crystal & space group & case & method & remark & surface formation energy [J/m²] & measured \\
\hline
D019 Co₃Mo & #194 & (0001) surface, 6.0 Å film & MACE-MPA-0 (machine-learned potential) & - & 2.53 & - \\
tetragonal Ni₃Fe₂Mn & #129 & (100) surface, 3.5 Å film & HSE06 & doubtful: it includes the strain energy of another functional's geometry & 1.57 & - \\
rhombohedral HfBaAs₂ & #166 & (112̄0) surface, 4.0 Å film & mBEEF & doubtful: it includes the strain energy of another functional's geometry & 0.46 & - \\
orthorhombic WGe₂ & #62 & (001) surface, 17.1 Å film & r2SCAN & - & 2.55 & - \\
Sc2Se3 & Fddd & (001) surface, 22.8 Å film & N12 & doubtful: it includes the strain energy of another functional's geometry & 0.34 & - \\
orthorhombic TcUC₂ & #62 & (001) surface, 11.0 Å film & HSEsol & doubtful: it includes the strain energy of another functional's geometry & 3.10 & - \\
Nb2Ru3In & P4/mmm & (110) surface, 4.5 Å film & BEEF-vdW & doubtful: it includes the strain energy of another functional's geometry & 1.77 & - \\
tetragonal MnN & #87 & (110) surface, 5.3 Å film & HSE12 & doubtful: it includes the strain energy of another functional's geometry & 0.79 & - \\
monoclinic Al₂NP & #8 & (010) surface, 8.7 Å film & HSE06 & - & 0.93 & - \\
rhombohedral GaIn₃Te₄ & #166 & (112̄0) surface, 4.3 Å film & HISS & doubtful: it includes the strain energy of another functional's geometry & 0.08 & - \\
monoclinic Ni₃Si₄ & #12 & (010) surface, 5.4 Å film & AM05 & doubtful: it includes the strain energy of another functional's geometry & 2.08 & - \\
CoNi & C2/m & (001) surface, 11.3 Å film & MEAM (force field) & - & 1.83 & - \\
monoclinic AlPt₅ & #12 & (100) surface, 11.5 Å film & SevenNet-l3i5 (machine-learned potential) & - & 1.36 & - \\
tetragonal Hf₃Si₂ & #127 & (101) surface, 9.6 Å film & CHGNet 0.3.0 (machine-learned potential) & - & 1.60 & - \\
Au & Im-3m & (311) surface, 3.4 Å film & PBEsol & - & 1.26 & Au (Fm-3m): mean surface energy = 1.39 J/m² (at the melting point) \\
hexagonal Nb₄InC₂Bi & #187 & (112̄0) surface, 8.1 Å film & HSE06 & doubtful: it includes the strain energy of another functional's geometry & 1.95 & - \\